Computed values

compound & symmetry & method & result \\
\hline
AgInSeS & I212121 & r2SCAN+rVV10 & density 5.37 g/cm³; energy above competing phases 5 meV/atom; cohesive energy 3.41 eV/atom \\
Ag8In2Ga & C2/m & r2SCAN & density 9.72 g/cm³; energy above competing phases 28 meV/atom; cohesive energy 2.79 eV/atom; states at Fermi level 0.28 per eV per atom \\
Cd5Te4Se & P3m1 & r2SCAN & density 5.63 g/cm³; energy above competing phases 14 meV/atom; cohesive energy 2.29 eV/atom \\
Rb2Ca2(SO4)3 & P213 & r2SCAN & density 3.00 g/cm³; energy above competing phases 2 meV/atom; cohesive energy 4.82 eV/atom \\